Compound & Space group & System & Theory & Remark & Result \\
\hline
4H-SiC & - & sulfur at the carbon position, at the h site of C, total magnetic moment 0 μ_B for q = +2 and 1 μ_B for q = +1 & DFT (r2SCAN) & such values missed their lab check & relaxation energy in charge state +2, from the equilibrium geometry of charge state +1 0.62 eV; electron–phonon coupling strength (Huang–Rhys factor) in charge state +2, from the geometry of charge state +1 10; effective phonon energy at charge +2, +2/+1 configuration coordinate 54 meV; effective phonon energy at charge +1, +2/+1 configuration coordinate 41 meV; emission FWHM at 0 K for hole capture in charge state +1 0.50 eV \\
quartz (SiO$_2$) & P3$_2$21 & arsenic at the silicon position neighboring the oxygen vacancy, N↑ − N↓ equivalent to 1 μB at q = +2 and 0 μB at q = +1, higher-lying local minimum at q = +1 & HISS & it has rearranged away from the named sites; an unsure charge correction; such values missed their lab check & relaxation energy in charge state +2, from the equilibrium geometry of charge state +1 1.29 eV; electron–phonon coupling strength (Huang–Rhys factor) in charge state +2, from the geometry of charge state +1 33; effective phonon energy at charge +2, +2/+1 configuration coordinate 32 meV; relaxation energy in charge state +1, from the equilibrium geometry of charge state +2 1.49 eV; electron–phonon coupling strength (Huang–Rhys factor) in charge state +1, from the geometry of charge state +2 36; effective phonon energy at charge +1, +2/+1 configuration coordinate 35 meV \\
diamond-cubic Ge & Fd$\bar{3}$m & hydrogen interstitial defect, spin magnetic moments of 0 and 1 μB in charge states +1 and 0, respectively & hybrid DFT (HSE06) & one charge is never the lowest (negative U); such values missed their lab check & relaxation energy in charge state +1, from the equilibrium geometry of charge state 0 0.03 eV; electron–phonon coupling strength (Huang–Rhys factor) in charge state +1, from the geometry of charge state 0 1.6; effective phonon energy at charge +1, +1/0 configuration coordinate 17 meV; effective phonon energy at charge 0, +1/0 configuration coordinate 14 meV; emission FWHM at 0 K for hole capture in charge state 0 0.06 eV \\
InGaZnO$_4$ & P2/m & rhodium at the gallium position, cation-ordered structure, total magnetic moment 0 μB for q = +2 and 1 μB for q = +1 & DFT (r2SCAN) & a lower electronic state was found; one charge would lose its carrier to a band; such values missed their lab check & relaxation energy in charge state +2, from the equilibrium geometry of charge state +1 0.68 eV; electron–phonon coupling strength (Huang–Rhys factor) in charge state +2, from the geometry of charge state +1 19; effective phonon energy at charge +2, +2/+1 configuration coordinate 27 meV; relaxation energy in charge state +1, from the equilibrium geometry of charge state +2 0.93 eV; electron–phonon coupling strength (Huang–Rhys factor) in charge state +1, from the geometry of charge state +2 25; effective phonon energy at charge +1, +2/+1 configuration coordinate 31 meV \\
beta-Si3N4 & P63/m & interstitial H, net spin 0 μB at charge +1 and 1 μB at charge 0, in a metastable form at charge +1 & HISS & a lower electronic state was found; one charge is never the lowest (negative U); such values missed their lab check & relaxation energy in charge state +1, from the equilibrium geometry of charge state 0 4.81 eV \\
Si-I & - & substitutional chlorine, spin magnetic moments of 0 and 1 μB in charge states +1 and 0, respectively & hybrid DFT (HSE06) & the spin is unsure; may be a broken-symmetry spin state; such values missed their lab check & relaxation energy in charge state +1, from the equilibrium geometry of charge state 0 0.17 eV; electron–phonon coupling strength (Huang–Rhys factor) in charge state +1, from the geometry of charge state 0 9.3; effective phonon energy at charge +1, +1/0 configuration coordinate 18 meV; relaxation energy in charge state 0, from the equilibrium geometry of charge state +1 0.10 eV; electron–phonon coupling strength (Huang–Rhys factor) in charge state 0, from the geometry of charge state +1 5.4; effective phonon energy at charge 0, +1/0 configuration coordinate 18 meV \\
monoclinic HfO$_2$ & - & sodium at the hafnium position, spin magnetic moments of 2 and 1 μB in charge states +1 and 0, respectively & hybrid DFT (HSE06) & the same atoms are lower as another defect; from an extrapolated curve; such values missed their lab check & relaxation energy in charge state +1, from the equilibrium geometry of charge state 0 1.25 eV; electron–phonon coupling strength (Huang–Rhys factor) in charge state +1, from the geometry of charge state 0 43 \\
zinc-blende SiGe & F$\bar{4}$3m & tantalum at the silicon position, ordered compound, not a random alloy, M$_{tot}$(q = 0) = 1 μB, M$_{tot}$(q = -1) = 2 μB & HISS & such values missed their lab check & relaxation energy in charge state 0, from the equilibrium geometry of charge state -1 0.03 eV; electron–phonon coupling strength (Huang–Rhys factor) in charge state 0, from the geometry of charge state -1 1.6; effective phonon energy at charge 0, 0/-1 configuration coordinate 21 meV; relaxation energy in charge state -1, from the equilibrium geometry of charge state 0 0.03 eV; electron–phonon coupling strength (Huang–Rhys factor) in charge state -1, from the geometry of charge state 0 1.6; effective phonon energy at charge -1, 0/-1 configuration coordinate 21 meV \\